DFT results

HSEsol run on AgLi2IrH6 [#164], (0001) plane strained biaxially by +0.5% finished: calculated band-gap energy = 2.96 eV
DFT (r2SCAN) run on HfSi [Fm-3m] finished: compression modulus = 124 GPa
hybrid DFT (HSE06) run on Ta4AlW5 [P4/mmm] finished: calculated band-gap energy = 0.00 eV
optPBE-vdW run on Y2NiAl4Ge2 [#139] finished: E_form = -0.65 eV/atom
DFT (r2SCAN) run on ordered Ga0.375Al0.625As [#8], +2.25% [001] uniaxial strain, lateral dimensions fixed finished: average nearest-neighbour interatomic distance = 2.467 Å, minimum first-shell distance around Al = 2.462 Å, first-shell Al bond distance (max.) = 2.491 Å
hybrid DFT (HSE06) run on Sr3VN3 [#63] finished: calculated Eg^dir = 2.229 eV
MVS run on Ca5P8 [#12] finished: hole effective mass (harmonic mean over directions) = 0.673 m0
DFT-PBEsol run on Sc2Hg3Sb4 [#215] finished: hole effective mass (harmonic mean over directions) = 0.113 m0
hybrid DFT (HSE06) run on Mo3C2 [P4/mbm] finished: calculated band-gap energy = 0.00 eV [measured: Mo3C2 (complex hexagonal, P63/mmc): band gap 0 eV (a metal, no gap)]
revTPSS run on PbVF6 [#166] finished: magnetic moment per atom = 0.12 μ_B/atom
DFT (LDA) run on Sr2FeZnO6 [#225], at p = 9 GPa finished: DOS near EF (about ±0.2 eV) = 0.487 states/eV per atom, spin polarization P close to the Fermi level = -60.39 %, maximum spin magnetic moment on a single atom = 2.124 μ_B
MACE-MPA-0 (machine-learned potential) run on Ba4IrSe6 [R-3c] finished: compression modulus = 27 GPa